Computed values

Compound & Symmetry & Functional & Bulk modulus [GPa] \\
\hline
Ni$_{5}$Fe$_{5}$Y$_{2}$ & Amm2 & MACE-MPA-0 (machine-learned potential) & 121 \\
Zr3Hf & Pm-3m & PBE & 94 \\
CuSbTe$_{2}$ & Pnma & PET-OMAD-S+D3(BJ) (machine-learned potential) & 46 \\
CoWGe & P3$_{1}$12 & MACE-MPA-0 (machine-learned potential) & 239 \\